Calculated properties

optB88-vdW//rev-vdW-DF2 predicts that the reaction Nb(CH2)(CH3)2Cl2* → Nb(CH3)2Cl2* + CH2* on Si-terminated NbSi2(10-12) (remark: the same calculation in rev-vdW-DF2 missed its lab check; a bond is so stretched that an adsorbate may be little more than its pieces; the barrier may be far too high, as the path may not begin at the reactant's lowest pose) has an energy barrier for the surface reaction from the adsorbed initial state of 1.15 eV.

optB88-vdW//rev-vdW-DF2 gives the reaction SiF* → F* + Si* on Ru/Si-terminated CsCl-type RuSi(110) (remark: the same calculation in rev-vdW-DF2 missed its lab check) an energy barrier for the surface reaction from the adsorbed initial state of 0.93 eV.

r2SCAN+rVV10//rev-vdW-DF2 predicts that the reaction MoH2Cp2* → MoHCp2* + H* on Mo(110) precovered with 4.6 H per nm² (slab cell with a surface area of 1.75 nm²) (remark: the same calculation in rev-vdW-DF2 missed its lab check on clean surfaces' barriers) has an energy barrier for the surface reaction from the adsorbed initial state of 0.34 eV and an apparent activation energy relative to the gas-phase reactant of -4.58 eV.

optB88-vdW//rev-vdW-DF2 predicts that the reaction Ru(PhEt)(chd)* → Ru(cyclo[C(CHCH3)CHCHCHCHCH])(chd)* + H* on Ru(0001) precovered with 0.6 PhEt per nm² (1.59 nm² cell, PhEt: ethylbenzene, chd: 1,3-cyclohexadiene) (remark: the same calculation in rev-vdW-DF2 missed its lab check on clean surfaces' barriers) has an energy barrier for the surface reaction from the adsorbed initial state of 0.39 eV and a ΔE_TS relative to the clean surface (gas-phase reference for both) of 0.25 eV.

r2SCAN+rVV10//rev-vdW-DF2 gives the reaction CH3OH* → CH2OH* + H* on Si-terminated Mo3Si(110) (remark: the same calculation in rev-vdW-DF2 missed its lab check; the barrier may be too low, as DFT didn't follow the whole path) an energy barrier for the surface reaction from the adsorbed initial state of 1.44 eV and an apparent activation energy relative to the gas-phase reactant of 0.60 eV.

optB88-vdW//rev-vdW-DF2 gives *CNC(CH₃)NC → *CNC(CH₂)NC + *H over Co(0001) (remark: the same calculation in rev-vdW-DF2 missed its lab check) an energy barrier for the surface reaction from the adsorbed initial state of 1.55 eV.

r2SCAN+rVV10//rev-vdW-DF2 gives the reaction cyclo[CH2CH2CH2CH2CH2]* → cyclo[CH2CH2CH2CH2CH]* + H* on Si-terminated C49-TiSi2(021) (axes a < c < b) (remark: the same calculation in rev-vdW-DF2 missed its lab check) an energy barrier for the surface reaction from the adsorbed initial state of 1.31 eV and an apparent activation energy relative to the gas-phase reactant of 0.93 eV.

optB88-vdW//rev-vdW-DF2 predicts that the reaction Rh(C2H4)2(Cp)* → Rh(cyclo[CCHCHCHCH])(C2H4)2* + H* on Rh(211) precovered with 15.7 H per nm² (1.78 nm² cell) (remark: the same calculation in rev-vdW-DF2 missed its lab check on clean surfaces' barriers) has an energy barrier for the surface reaction from the adsorbed initial state of 0.56 eV.

optB88-vdW//rev-vdW-DF2 gives the reaction CH3CH2CH2* → CH3CH2CH* + H* on Si-terminated TiSi(210) (axes b < c < a) (remark: the same calculation in rev-vdW-DF2 missed its lab check; the barrier may be too low, as DFT didn't follow the whole path) an energy barrier for the surface reaction from the adsorbed initial state of 0.72 eV.

RPBE//rev-vdW-DF2 gives the reaction Al(CH3CH(CH2)CH3)2(Cp)* → Al(CH3CH(CH2)CH3)(Cp)* + CH3CH(CH2)CH3* on Al-terminated γ-TiAl(110) (remark: the saddle has no imaginary mode on a rigid slab; the reactant is unbound in this method, so this means little) an energy barrier for the surface reaction from the adsorbed initial state of 0.06 eV.

optB88-vdW//rev-vdW-DF2 predicts that the surface dissociation step COH* + * → CO* + H* on Al/Sc-terminated Al₃Sc(111) (remark: the same calculation in rev-vdW-DF2 missed its lab check) has an energy barrier for the surface reaction from the adsorbed initial state of 0.58 eV.

RPBE//rev-vdW-DF2 predicts that the surface reaction Ni(CH₂CHCH₂)₂* → Ni(CH₂CHCH₂)(CH₂CCH₂)* + H* on the Ni-terminated δ-Ni₂Si(100) surface (axes b < a < c) has an energy barrier for the surface reaction from the adsorbed initial state of 0.94 eV and an apparent activation energy relative to the gas-phase reactant of -0.24 eV.

r2SCAN+rVV10//rev-vdW-DF2 predicts that the reaction SiN(CH3)2* → N(CH3)2* + Si* on Si-terminated hexagonal MoSi2(10-11) (remark: the same calculation in rev-vdW-DF2 missed its lab check) has an energy barrier for the surface reaction from the adsorbed initial state of 0.89 eV.

RPBE//rev-vdW-DF2 predicts that *CHCHO → *C₂H₂ + *O over Pt(111) has an energy barrier for the surface reaction from the adsorbed initial state of 1.91 eV.

rev-vdW-DF2 predicts that the reaction CH2CCHCCH* → CHCCHCCH* + H* on Al/Ir-terminated IrAl(110) (remark: this method missed its lab check) has an energy barrier for the surface reaction from the adsorbed initial state of 0.53 eV and an apparent activation energy relative to the gas-phase reactant of -3.11 eV.

rev-vdW-DF2 gives the reaction Ir(EtCp)(cod)* → Ir(cod)* + (EtCp)* on Ir(111) precovered with 0.6 (EtCp) per nm² (1.61 nm² cell, cod: 1,5-cyclooctadiene) (remark: this method missed its lab check on clean surfaces' barriers; a lower path, on which other bonds change too, may exist; the saddle is mainly another motion than the bond's breaking) an energy barrier for the surface reaction from the adsorbed initial state of 1.19 eV.